* slab model of the orthorhombic Pca21 Hf0.5Zr0.5O2 (010) surface (free-standing, 6 cation layers), polar c axis, alternating Hf/Zr planes, 2 × (O → NH) per 27 Å² surface cell on each side: one-shot HSE06 on r2SCAN+rVV10 orbitals and geometries (remark: not checked against measurements; sensitive to the arrangement of H) change in ionisation energy from the bare film (from the bulk band edge, mean of both faces) -1.51 eV
* freestanding HfO2 membrane with (111) faces and 5 cation layers, derived from the monoclinic P21/c polymorph, adsorbate density 2 H2O/49 Å² on each face: one-shot HSE06 on r2SCAN+rVV10 orbitals and geometries (remark: not checked against measurements; sensitive to the arrangement of H) change in ionisation energy from the bare film (from the bulk band edge, mean of both faces) -0.50 eV